With r²SCAN, we obtain for Al₂Ir₃Hf in No. 123 a real part of the dielectric function at 633 nm of 11 and an imaginary permittivity ε″ at 633 nm of 14.

With r²SCAN, we obtain for HfTi3Cu2 in P4mm a real part of the dielectric function at 633 nm of 0.31 and an imaginary permittivity ε″ at 633 nm of 29.

With r²SCAN, we obtain for InRhBaGe in No. 129 a real part of the dielectric function at 633 nm of -5.6 and an imaginary permittivity ε″ at 633 nm of 10.

With r²SCAN, we obtain for La3Au4Ge4 in Immm a real part of the dielectric function at 633 nm of 3.6 and an imaginary permittivity ε″ at 633 nm of 17.

Calculations on Al₃PdMg₂ in No. 166 with r²SCAN yield a real part of the dielectric function at 633 nm of -13 and an imaginary permittivity ε″ at 633 nm of 24.

Calculations on NpSiH in No. 63 with r²SCAN yield a real part of the dielectric function at 633 nm of 4.5 and an imaginary permittivity ε″ at 633 nm of 15.

Calculations on GaZn₂PdSc₄ in No. 166 with r²SCAN yield a real part of the dielectric function at 633 nm of 1.1 and an imaginary permittivity ε″ at 633 nm of 15.

Calculations on PrSn2 in Cmmm with r²SCAN yield a real part of the dielectric function at 633 nm of -3.6 and an imaginary permittivity ε″ at 633 nm of 19.

With r²SCAN+rVV10, we obtain for CoY in No. 166 a real part of the dielectric function at 633 nm of 2.7 and an imaginary permittivity ε″ at 633 nm of 16.

With r²SCAN+rVV10, we obtain for Bi₂Cd in No. 12 a real part of the dielectric function at 633 nm of -24 and an imaginary permittivity ε″ at 633 nm of 24.

Calculations on Sn₂NiBa in No. 166 with r²SCAN yield a real part of the dielectric function at 633 nm of 3.9 and an imaginary permittivity ε″ at 633 nm of 8.4.

With r²SCAN, we obtain for CaAgIn in P-62m a real part of the dielectric function at 633 nm of -14 and an imaginary permittivity ε″ at 633 nm of 15.

With r²SCAN, we obtain for Cu₃Ni₄V in No. 139 a real part of the dielectric function at 633 nm of -16 and an imaginary permittivity ε″ at 633 nm of 31.

With r²SCAN, we obtain for La2ZnGa10 in I4/mmm a real part of the dielectric function at 633 nm of -6.2 and an imaginary permittivity ε″ at 633 nm of 28.

With r²SCAN, we obtain for YCuAl2 in Cmcm a real part of the dielectric function at 633 nm of -0.38 and an imaginary permittivity ε″ at 633 nm of 11.

Calculations on AgSn in Cmcm with r²SCAN yield a real part of the dielectric function at 633 nm of -22 and an imaginary permittivity ε″ at 633 nm of 21.

Calculations on Au4In3Sn in I4/mmm with r²SCAN yield a real part of the dielectric function at 633 nm of -31 and an imaginary permittivity ε″ at 633 nm of 22.

Calculations on Al₄AuPd₃La₂ in No. 115 with r²SCAN yield a real part of the dielectric function at 633 nm of -9.0 and an imaginary permittivity ε″ at 633 nm of 13.

With r²SCAN, we obtain for LuIrSn in P-62m a real part of the dielectric function at 633 nm of 6.8 and an imaginary permittivity ε″ at 633 nm of 9.7.

Calculations on Cu₂HfSc in No. 225 with r²SCAN yield a real part of the dielectric function at 633 nm of -1.1 and an imaginary permittivity ε″ at 633 nm of 9.7.

Calculations on Ir₂RuTi in No. 123 with r²SCAN yield a real part of the dielectric function at 633 nm of 10 and an imaginary permittivity ε″ at 633 nm of 32.

With r²SCAN+rVV10, we obtain for Pt2SbTe2 in P63/mmc a real part of the dielectric function at 633 nm of -0.59 and an imaginary permittivity ε″ at 633 nm of 18.

With r²SCAN, we obtain for RuLa₂C₄ in No. 72 a real part of the dielectric function at 633 nm of 8.7 and an imaginary permittivity ε″ at 633 nm of 13.

With r²SCAN, we obtain for Sc2Ag in Pnma a real part of the dielectric function at 633 nm of -0.84 and an imaginary permittivity ε″ at 633 nm of 13.

Calculations on Co₂MnV in No. 225 with r²SCAN yield a real part of the dielectric function at 633 nm of 14 and an imaginary permittivity ε″ at 633 nm of 39.

Calculations on Al₄ZnCu₇ in No. 2 with r²SCAN yield a real part of the dielectric function at 633 nm of -7.7 and an imaginary permittivity ε″ at 633 nm of 24.

Calculations on Y2Pd2Cu3 in C2/m with r²SCAN yield a real part of the dielectric function at 633 nm of -8.4 and an imaginary permittivity ε″ at 633 nm of 12.

Calculations on CoMg₂Si₂ in No. 12 with r²SCAN yield a real part of the dielectric function at 633 nm of 4.9 and an imaginary permittivity ε″ at 633 nm of 16.

Calculations on Sr3Zn2Si2 in C2/m with r²SCAN yield a real part of the dielectric function at 633 nm of 3.9 and an imaginary permittivity ε″ at 633 nm of 14.

With r²SCAN, we obtain for SnSr₂Si₂ in No. 65 a real part of the dielectric function at 633 nm of -0.88 and an imaginary permittivity ε″ at 633 nm of 13.

With r²SCAN, we obtain for Al₁₀Ni₂La in No. 63 a real part of the dielectric function at 633 nm of -11 and an imaginary permittivity ε″ at 633 nm of 28.

Calculations on Zn₃Mg₄Ca₂ in No. 12 with r²SCAN yield a real part of the dielectric function at 633 nm of -22 and an imaginary permittivity ε″ at 633 nm of 19.